- L12-ordered PtFe3: PBEsol lattice constant a 3.678 Å [experiment: a = 3.75 Å (L1_2)]
- TaSi2, film with its surfaces parallel to the (0001) planes, ~9 Å thick, outermost Ta replaced by W: PBE mean distance to the nearest neighbour 2.552 Å, height between the outermost atoms 6.794 Å, distance from a replaced site to the nearest atom of the rest of the film 2.455 Å
- CdI2-type FeI2, ultrathin sheet, 4 ML: rev-vdW-DF2 work function 5.15 eV
- L12 ScIn3 in Pm-3m, (111) surface, 10.3 Å film: PBE calculated band gap 0.00 eV
- hexagonal MoTe2, neutral Te_i defect, 24-atom supercell, Mo-rich conditions: LDA (remark: doubtful: it includes the strain energy of another functional's geometry) formation energy 3.27 eV
- hcp Co in P63/mmc, no. 194, Zn_Co defect, doped with 2.78% zinc: PBEsol density of states within about 0.4 eV of the Fermi level 0.962 states/eV per atom, spin polarisation near the Fermi level -49.22 %, net spin moment of the cell 55 μB, largest spin moment on one atom 1.666 μB
- orthorhombic AgAu2 in Immm, no. 71, neutral Ag_i defect, 27-atom host supercell: PBEsol density of states within about 0.4 eV of the Fermi level 0.281 states/eV per atom
- tetragonal SnGaMn in P4/nmm, no. 129: MACE-MPA-0 (machine-learned potential) volume 18.1 Å³ per atom
- trigonal Se, Sb_Se defect, 1 in every 27 substituted: r²SCAN+D4 (remark: doubtful: it includes the strain energy of another functional's geometry) substitution energy 0.25 eV
- CdMg3, film with its surfaces parallel to the (10-11) planes, ~7 Å thick, outermost Cd replaced by Au: revPBE (remark: doubtful: the k-mesh, or the interpolation on it, may be too coarse) density of states within about 0.2 eV of the Fermi level 0.486 states/eV per atom
- rhombohedral Zn2STe(11-20) surface in R3m, no. 160, thickness t = 4.1 Å: PBE calculated band gap 2.60 eV [experiment: bulk ZnS0.5Te0.5 (alloy): band gap = 2.36 eV]
- tetragonal ZrHfN2 in I41/amd, no. 141, neutral Vac_N defect, 32-atom host supercell: PBEsol density of states within about 0.4 eV of the Fermi level 0.317 states/eV per atom
- orthorhombic Cu2CsI3 in Cmcm, no. 63, Te_I defect (5-fold site), 1 in every 12 substituted: RPBE+D3 net spin moment of the cell 1 μB, largest spin moment on one atom 0.241 μB
- orthorhombic InBr(010) surface in Cmcm, no. 63, thickness t = 18.1 Å: PBE ionization potential 4.68 eV
- rhombohedral Sc2O3(0001) surface in R-3c, no. 167, thickness t = 9.6 Å: PBEsol ionization potential 8.06 eV
- CaMgTi4O8 in Amm2: PBEsol (remark: doubtful: it includes the strain energy of another functional's geometry) energy of mixing from CaTi2O4 and MgTi2O4 in the Cmcm structure 10.24 meV/atom